Calculations on a Zn atom (bonded to 5 O; to 4 O without the defect; 2.64 Å from the defect) at interstitial H (charge +1; as a hydroxyl; nearest metals Zn at 2.4 Å, Ga at 2.4 Å, Ga at 2.5 Å, Zn at 2.6 Å and Ga at 2.7 Å) in amorphous gallium zinc oxide with an atomic Ga:Zn ratio of 2:1 with DFT (r2SCAN) (remark: not checked against measurements; a learned potential made the glass; without the cell's charged background, about 0.2 eV higher per unit of positive charge; with the core hole its sign may differ) yield an initial-state Zn 1s core-level binding energy shift relative to the Zn average in the defect-free film of -0.07 eV and a ΔEB(Zn 1s, initial state) with respect to the same site in the defect-free cell of 0.47 eV.